[PBEsol+DMFT] Al4CuCo (No. 12): largest lasting moment of a d shell in the paramagnet = 0.065 μB, largest instantaneous moment of a d shell = 1.341 μB, mass enhancement of the quasiparticles = 1.127
[PBEsol+DMFT] AlRu2B2 (No. 65): largest lasting moment of a d shell in the paramagnet = 0.041 μB, largest instantaneous moment of a d shell = 1.474 μB, mass enhancement of the quasiparticles = 1.112
[PBEsol+DMFT] CsCrS2 (Immm): largest lasting moment of a d shell in the paramagnet = 2.312 μB, largest instantaneous moment of a d shell = 2.895 μB
[PBEsol+DMFT] CuAg4Co3 (No. 10): largest lasting moment of a d shell in the paramagnet = 1.679 μB, largest instantaneous moment of a d shell = 1.875 μB
[PBEsol+DMFT] Fe5Ni7 (C2/m): largest lasting moment of a d shell in the paramagnet = 2.172 μB, largest instantaneous moment of a d shell = 2.542 μB
[PBEsol+DMFT] Co2AuSn (P4/mmm), -1% biaxial strain in the (100) plane: largest lasting moment of a d shell in the paramagnet = 0.556 μB, largest instantaneous moment of a d shell = 1.476 μB, mass enhancement of the quasiparticles = 1.981
[PBEsol+DMFT] Co4FeMn3 (No. 47): largest lasting moment of a d shell in the paramagnet = 3.164 μB, largest instantaneous moment of a d shell = 3.414 μB
[PBEsol+DMFT] Ru8Ge (No. 139): largest lasting moment of a d shell in the paramagnet = 0.114 μB, largest instantaneous moment of a d shell = 1.585 μB, mass enhancement of the quasiparticles = 1.207
[PBEsol+DMFT] YCoGeSi (Cmcm): largest lasting moment of a d shell in the paramagnet = 0.087 μB, largest instantaneous moment of a d shell = 1.329 μB, mass enhancement of the quasiparticles = 1.161
[PBEsol+DMFT] AlPtCoTi (No. 216), [001] axis strained uniaxially by +2.4%: largest lasting moment of a d shell in the paramagnet = 1.065 μB, largest instantaneous moment of a d shell = 1.592 μB
[PBEsol+DMFT] NbBSe (No. 166): largest lasting moment of a d shell in the paramagnet = 0.030 μB, largest instantaneous moment of a d shell = 1.681 μB, mass enhancement of the quasiparticles = 1.057
[PBEsol+DMFT] Fe3As (No. 221): largest lasting moment of a d shell in the paramagnet = 1.907 μB, largest instantaneous moment of a d shell = 2.402 μB, mass enhancement of the quasiparticles = 5.339
[PBEsol+DMFT] RhCo2Fe (No. 12): largest lasting moment of a d shell in the paramagnet = 1.886 μB, largest instantaneous moment of a d shell = 2.445 μB, mass enhancement of the quasiparticles = 2.723
[PBEsol+DMFT] VSiGe (No. 151): largest lasting moment of a d shell in the paramagnet = 0.244 μB, largest instantaneous moment of a d shell = 1.860 μB, mass enhancement of the quasiparticles = 1.248
[PBEsol+DMFT] Fe3CoPt2 (P2/m): largest lasting moment of a d shell in the paramagnet = 2.422 μB, largest instantaneous moment of a d shell = 2.710 μB
[PBEsol+DMFT] GaHgZnV (No. 51): largest lasting moment of a d shell in the paramagnet = 1.147 μB, largest instantaneous moment of a d shell = 2.321 μB, mass enhancement of the quasiparticles = 2.020